Relaxed structures from a DFT study of IrF6 adsorbed on Al/Ir-terminated IrAl(110) precovered with 3.9 Al per nm²

They can include metastable forms and reference structures, such as a clean host or a free molecule. Learned potentials proposed many of the starting structures, and made any amorphous part.

A slab (Al36F6Ir33), relaxed in rev-vdW-DF2 with the first 32 atoms held:
75
Lattice="10.4141 0 0 -3.4714 9.8185 0 0 0 25" pbc="T T F"
Ir 0.868 1.227 6
Al 3.471 1.227 6
Ir 6.075 1.227 6
Al 8.678 1.227 6
Al 0 3.682 6
Ir 2.603 3.682 6
Al 5.207 3.682 6
Ir 7.81 3.682 6
Ir -0.868 6.136 6
Al 1.736 6.136 6
Ir 4.339 6.136 6
Al 6.943 6.136 6
Al -1.736 8.591 6
Ir 0.868 8.591 6
Al 3.471 8.591 6
Ir 6.075 8.591 6
Al 0 0 8.126
Ir 2.603 0 8.126
Al 5.207 0 8.126
Ir 7.81 0 8.126
Ir -0.868 2.455 8.126
Al 1.736 2.455 8.126
Ir 4.339 2.455 8.126
Al 6.943 2.455 8.126
Al -1.736 4.909 8.126
Ir 0.868 4.909 8.126
Al 3.471 4.909 8.126
Ir 6.075 4.909 8.126
Ir -2.603 7.364 8.126
Al 0 7.364 8.126
Ir 2.603 7.364 8.126
Al 5.207 7.364 8.126
Ir 0.853 1.249 10.22
Ir 6.066 1.21 10.236
Al -0.014 3.693 10.245
Ir 2.608 3.665 10.22
Ir 7.811 3.685 10.207
Ir -0.871 6.13 10.183
Ir 4.36 6.14 10.233
Ir 0.883 8.608 10.214
Ir 6.058 8.586 10.231
Al 3.461 1.222 10.258
Al 8.675 1.226 10.288
Al 5.212 3.684 10.286
Al 1.745 6.138 10.279
Al 6.967 6.136 10.263
Al -1.74 8.598 10.274
Al 3.465 8.576 10.275
Ir 2.581 0.014 12.346
Al 6.956 2.472 12.307
Ir 0.848 4.887 12.322
Al -0.002 7.345 12.272
Ir 4.331 2.441 12.376
Ir -0.871 2.509 12.371
Al 3.46 4.913 12.352
Ir 6.14 4.931 12.379
Ir 2.592 7.33 12.401
Ir -2.577 7.364 12.35
Al -3.452 9.809 12.373
Ir 4.329 9.8 12.386
Al 1.732 2.457 12.582
Al 5.215 7.358 12.583
Al 1.707 9.778 12.602
Al -1.668 5.002 13.127
Al 8.671 1.269 14.243
Al 5.242 3.688 14.239
Al 1.565 6.088 14.31
Al -1.593 8.418 14.345
F -1.5 5.196 14.896
F 0.058 8.35 15.073
F 1.6 5.617 16.018
F -2.069 7.655 15.956
Ir -0.328 6.537 16.123
F -0.71 5.054 17.25
F 0.53 7.639 17.416

A slab (Al36F6Ir33), relaxed in rev-vdW-DF2 with the first 32 atoms held:
75
Lattice="10.4141 0 0 -3.4714 9.8185 0 0 0 25" pbc="T T F"
Ir 0.868 1.227 6
Al 3.471 1.227 6
Ir 6.075 1.227 6
Al 8.678 1.227 6
Al 0 3.682 6
Ir 2.603 3.682 6
Al 5.207 3.682 6
Ir 7.81 3.682 6
Ir -0.868 6.136 6
Al 1.736 6.136 6
Ir 4.339 6.136 6
Al 6.943 6.136 6
Al -1.736 8.591 6
Ir 0.868 8.591 6
Al 3.471 8.591 6
Ir 6.075 8.591 6
Al 0 0 8.126
Ir 2.603 0 8.126
Al 5.207 0 8.126
Ir 7.81 0 8.126
Ir -0.868 2.455 8.126
Al 1.736 2.455 8.126
Ir 4.339 2.455 8.126
Al 6.943 2.455 8.126
Al -1.736 4.909 8.126
Ir 0.868 4.909 8.126
Al 3.471 4.909 8.126
Ir 6.075 4.909 8.126
Ir -2.603 7.364 8.126
Al 0 7.364 8.126
Ir 2.603 7.364 8.126
Al 5.207 7.364 8.126
Ir 0.887 1.227 10.191
Ir 6.079 1.215 10.222
Ir 2.597 3.647 10.204
Al -0.006 3.684 10.237
Ir 7.794 3.709 10.211
Ir -0.875 6.13 10.223
Ir 4.341 6.154 10.179
Ir 0.871 8.592 10.236
Ir 6.054 8.594 10.21
Al 3.481 1.211 10.299
Al 8.673 1.247 10.284
Al 5.223 3.663 10.295
Al 1.718 6.132 10.278
Al 6.93 6.152 10.277
Al -1.743 8.586 10.287
Al 3.477 8.597 10.302
Al 3.506 4.877 12.18
Al 10.356 0.054 12.294
Ir -0.798 2.54 12.261
Ir 4.343 2.451 12.381
Al 7.078 2.577 12.446
Ir 0.863 4.885 12.379
Ir 6.052 4.943 12.373
Al -0.027 7.348 12.437
Ir 2.606 7.308 12.355
Ir 7.78 7.387 12.354
Ir -0.939 9.786 12.371
Ir 4.355 9.813 12.382
Al 1.783 2.447 12.598
Al -1.747 4.966 12.602
Al 1.631 9.706 12.609
Al 5.185 7.3 12.898
Ir 6.154 1.325 14.195
Al 2.114 5.858 14.25
Al 4.955 3.896 14.356
Al -2.003 8.714 14.394
Al 5.119 9.478 14.673
F 5.091 7.699 14.83
F 3.451 4.909 15.101
F 6.871 9.59 15.146
F 5.403 3.045 15.77
F -1.268 8.207 15.804
F 7.651 0.452 15.855

A slab (Al36F6Ir33), relaxed in rev-vdW-DF2 with the first 32 atoms held:
75
Lattice="10.4141 0 0 -3.4714 9.8185 0 0 0 25" pbc="T T F"
Ir 0.868 1.227 6
Al 3.471 1.227 6
Ir 6.075 1.227 6
Al 8.678 1.227 6
Al 0 3.682 6
Ir 2.603 3.682 6
Al 5.207 3.682 6
Ir 7.81 3.682 6
Ir -0.868 6.136 6
Al 1.736 6.136 6
Ir 4.339 6.136 6
Al 6.943 6.136 6
Al -1.736 8.591 6
Ir 0.868 8.591 6
Al 3.471 8.591 6
Ir 6.075 8.591 6
Al 0 0 8.126
Ir 2.603 0 8.126
Al 5.207 0 8.126
Ir 7.81 0 8.126
Ir -0.868 2.455 8.126
Al 1.736 2.455 8.126
Ir 4.339 2.455 8.126
Al 6.943 2.455 8.126
Al -1.736 4.909 8.126
Ir 0.868 4.909 8.126
Al 3.471 4.909 8.126
Ir 6.075 4.909 8.126
Ir -2.603 7.364 8.126
Al 0 7.364 8.126
Ir 2.603 7.364 8.126
Al 5.207 7.364 8.126
Ir 0.88 1.246 10.243
Al 3.486 1.217 10.246
Ir 6.065 1.23 10.198
Ir 2.59 3.665 10.242
Ir 7.824 3.699 10.243
Ir -0.88 6.118 10.243
Ir 4.349 6.134 10.197
Al 6.928 6.147 10.246
Ir 0.863 8.599 10.198
Al 3.471 8.591 10.218
Ir 6.08 8.583 10.198
Al 8.689 1.243 10.267
Al 0 3.682 10.319
Al 5.207 3.682 10.285
Al 1.725 6.121 10.267
Al -1.736 8.591 10.285
Al 6.931 2.429 12.322
Al 3.484 4.934 12.321
Al 0.02 7.384 12.321
Ir 2.62 7.387 12.269
Ir 4.323 9.796 12.269
Al 6.923 9.798 12.322
Ir 2.65 0.017 12.373
Ir 4.338 2.405 12.373
Ir 9.518 2.414 12.437
Ir 0.896 4.949 12.437
Ir 6.075 4.96 12.373
Ir 7.764 7.347 12.373
Al 1.715 2.469 12.583
Al -1.715 4.895 12.582
Al 5.158 7.399 13.015
Al 1.788 9.782 13.014
Al 5.207 3.682 14.225
Al -1.735 8.591 14.225
Al 8.557 1.055 14.266
Al 1.858 6.309 14.265
F 4.965 7.536 14.777
F 1.979 9.648 14.776
F 8.162 0.498 15.899
F 2.252 6.866 15.898
Ir 3.471 8.591 15.939
F 4.627 7.773 17.228
F 2.315 9.408 17.228

A slab (Al36F6Ir33), relaxed in rev-vdW-DF2 with the first 32 atoms held:
75
Lattice="10.4141 0 0 -3.4714 9.8185 0 0 0 25" pbc="T T F"
Ir 0.868 1.227 6
Al 3.471 1.227 6
Ir 6.075 1.227 6
Al 8.678 1.227 6
Al 0 3.682 6
Ir 2.603 3.682 6
Al 5.207 3.682 6
Ir 7.81 3.682 6
Ir -0.868 6.136 6
Al 1.736 6.136 6
Ir 4.339 6.136 6
Al 6.943 6.136 6
Al -1.736 8.591 6
Ir 0.868 8.591 6
Al 3.471 8.591 6
Ir 6.075 8.591 6
Al 0 0 8.126
Ir 2.603 0 8.126
Al 5.207 0 8.126
Ir 7.81 0 8.126
Ir -0.868 2.455 8.126
Al 1.736 2.455 8.126
Ir 4.339 2.455 8.126
Al 6.943 2.455 8.126
Al -1.736 4.909 8.126
Ir 0.868 4.909 8.126
Al 3.471 4.909 8.126
Ir 6.075 4.909 8.126
Ir -2.603 7.364 8.126
Al 0 7.364 8.126
Ir 2.603 7.364 8.126
Al 5.207 7.364 8.126
Ir 0.907 1.244 10.21
Ir 6.077 1.229 10.212
Al 0.002 3.685 10.239
Ir 2.619 3.653 10.193
Ir 7.82 3.703 10.219
Ir -0.904 6.137 10.204
Ir 4.339 6.16 10.214
Ir 0.873 8.573 10.201
Ir 6.055 8.589 10.183
Al 3.507 1.191 10.315
Al 8.674 1.239 10.282
Al 5.211 3.682 10.284
Al 1.723 6.138 10.288
Al 6.927 6.153 10.267
Al -1.712 8.59 10.305
Al 3.443 8.594 10.331
Al -3.426 9.8 12.184
Ir 0.809 4.816 12.263
Al 3.383 4.959 12.252
Ir 7.818 0.022 12.366
Ir -0.844 2.462 12.382
Ir 4.343 2.476 12.38
Al 6.97 2.501 12.35
Ir 6.054 4.944 12.36
Al -0.052 7.237 12.358
Ir 2.611 7.354 12.422
Ir 7.767 7.373 12.372
Ir -0.836 9.805 12.425
Al 1.754 2.41 12.583
Al 8.641 4.912 12.597
Al 5.25 7.433 12.889
Al 5.503 0.484 13.591
Al 9.033 0.953 14.242
Al 4.943 3.897 14.246
Ir 0.775 8.377 14.229
Al -2.059 8.735 14.364
Al 3.207 6.69 14.694
F 4.859 7.341 14.849
F 10.372 0.013 15.107
F 5.993 1.185 15.126
F 3.79 4.981 15.24
F -1.16 8.494 15.794
F 2.125 7.167 15.915
